{"formula": "alpha-HC(NH₂)₂SnI₃", "sg": "Amm2, no. 38", "xc": "DFT-r2SCAN", "NN N–H separation [Å]": 1.01, "NN C–H separation [Å]": 1.09, "NN Sn–I separation [Å]": 3.02}
{"formula": "Zr₂NiP", "sg": "P2₁/m, no. 11", "xc": "DFT-r2SCAN", "root-mean-square displacement of Zr along one axis at 0 K [Å]": 0.035, "root-mean-square displacement of Ni along one axis at 0 K [Å]": 0.041, "root-mean-square displacement of P along one axis at 0 K [Å]": 0.045}
{"formula": "SbSiTe3", "sg": "R-3", "case": "at 600 K", "xc": "r2SCAN+rVV10", "frequency at 50% cumulative lattice thermal conductivity for 100 nm grains [1/cm]": 31, "frequency at 90% cumulative lattice thermal conductivity for 100 nm grains [1/cm]": 86}
{"formula": "CaGaIrO₆", "sg": "P3̄1c, no. 163", "xc": "DFT-r2SCAN", "centroid of the Ca-projected phonon DOS [1/cm]": 190, "centroid of the Ga-projected phonon DOS [1/cm]": 200, "centroid of the Ir-projected phonon DOS [1/cm]": 193, "centroid of the O-projected phonon DOS [1/cm]": 432}
{"formula": "CrSnO₄", "sg": "C2/m, no. 12", "xc": "r2SCAN+U", "volume per atom [Å³ per atom]": 11}
{"formula": "MgCdS₂", "sg": "P3m1, no. 156", "xc": "DFT-r2SCAN", "Raman shift of the strongest line [1/cm]": 65, "area % of the strongest Raman peak": 68, "scattering efficiency of the most intense Raman band [×10⁻⁹ per cm per sr]": 170, "differential Raman cross section per unit volume summed over all lines [×10⁻⁹ per cm per sr]": 250, "⟨ε_∞⟩": 4.50}
{"formula": "DyPtAs", "sg": "P6₃/mmc, no. 194", "xc": "DFT-r2SCAN", "vibrational free energy F_vib at T = 50 K [meV/atom]": 21, "vibrational free energy F_vib at T = 100 K [meV/atom]": 14, "vibrational free energy F_vib at T = 200 K [meV/atom]": -13, "vibrational free energy F_vib at T = 298 K [meV/atom]": -51, "vibrational free energy F_vib at T = 600 K [meV/atom]": -214, "vibrational free energy F_vib at T = 1000 K [meV/atom]": -489}
{"formula": "AgMgIrF6", "sg": "P-31c", "case": "at 300 K", "xc": "DFT-r2SCAN", "median speed of heat-carrying phonons along the lowest-κ direction [km/s]": 1.3, "κ-weighted median phonon lifetime for transport along the least conductive direction [ps]": 7.1}